Simulation summary

Task: estimate the PBEsol on r2SCAN geometries result for the recoil ejection of SiCl from the surface of p(2×2)-reconstructed Si(100) slab (initially adsorbate-free, tilted dimers) with Cl added at a surface density of 1.7 nm⁻² (kick along the outward normal to the group SiCl as a whole, which has 3 Si-Si bonds to the surface and whose Si lies 1.93 Å below the highest atom, 1.18 nm² cell at 0 K) (remark: the same calculation in r2SCAN missed its lab check on differences between elements' cohesive energies).
Answer: frozen-geometry removal energy E_rem of neutral SiCl 5.87 eV